formula; system; functional; remark; C_Q(¹⁷O) [MHz]
amorphous InGaZnO4 (cooled at 270 K/ps); "O atom (bonded to 3 In and 1 Ga; 2.80 Å from the defect) at an O vacancy (charge +2; the missing O was bonded to 1 In, 1 Ga and 1 Zn; nearest metals Zn at 2.1 Å, In at 2.5 Å, Ga at 3.0 Å, Ga at 3.1 Å and Ga at 3.5 Å)"; LAK on r²SCAN geometries; "such values missed their lab check; a learned potential made the glass; the sign means little, as η is near 1"; 1.63